Calculated properties

We ran DFT-LDA on a film with its surfaces parallel to the (10-10) planes of GeMn2 (slab thickness of about 14 Å) and found that its magnetization M is 1.25 μ_B/atom.

When MnO4Se [Cmcm, no. 63] is calculated with BLYP+U, the magnetization M is 0.83 μ_B/atom.

When the (001) surface plane of Mo2O6V [P42/mnm, no. 136] (film 4.2 angstroms in thickness) is calculated with HISS, the magnetization M is 0.33 μ_B/atom.

We ran r2SCAN meta-GGA on the (101) surface of PrFe2Si2 [I4/mmm] (3.6 Å film) and found that its magnetization M is 0.23 μ_B/atom.

We ran r2SCAN meta-GGA on CoLaSb2 [P4/nmm, no. 129] and found that its magnetization M is 0.33 μ_B/atom.

When the (010) surface plane of CoMnS3 [P21/m, no. 11] (film 6.5 angstroms in thickness) is calculated with PBEsol+SOC (remark: doubtful), the magnetization M is 0.05 μ_B/atom.

We ran r²SCAN+rVV10 on Fe2CoNi2 [R-3m] and found that its magnetization M is 1.76 μ_B/atom.

We ran HSE06 hybrid DFT on a film with its surfaces parallel to the (101) planes of Mn3N2 (t ≈ 11 Å, outermost Mn atoms replaced with Co) and found that its magnetization M is 1.62 μ_B/atom.

When CuB2C8N8 [C2/m] is calculated with HSEsol, the magnetization M is 0.05 μ_B/atom.

We ran r²SCAN+D3(BJ)-ATM on the (10-11) surface of CaIr2O6 [P-31m] (9.9 Å film) (remark: doubtful) and found that its magnetization M is 0.15 μ_B/atom.

We ran DFT-LDA on a film with its surfaces parallel to the (100) planes of Co3W (thickness ≈ 8 Å, indexed as {0001} in the underlying hexagonal cell, Ir substituted for the outermost Co) and found that its magnetization M is 0.15 μ_B/atom.

When the (001) surface plane of CoPt [I41/amd, no. 141] (film 9.4 angstroms in thickness) is calculated with r2SCAN meta-GGA, the magnetization M is 1.23 μ_B/atom.